Q: What does r2SCAN with spin-orbit coupling give for W₂O₅Cl₂ (Cmm2)?
A: The valley splitting at the valence band maximum (r2SCAN) is 4 meV.

Task: estimate the r2SCAN with spin-orbit coupling result for KPbSnH (P3m1).
Answer: valley splitting at the valence band maximum (r2SCAN) 0.000 meV

Task: estimate the r2SCAN with spin-orbit coupling result for Cs₂Au₂Hg (Cm).
Answer: valley splitting at the valence band maximum (r2SCAN) 58 meV

Task: estimate the r2SCAN with spin-orbit coupling result for vacancy-ordered double perovskite potassium hexachloropalladate.
Answer: valley splitting at the valence band maximum (r2SCAN) 0.000 meV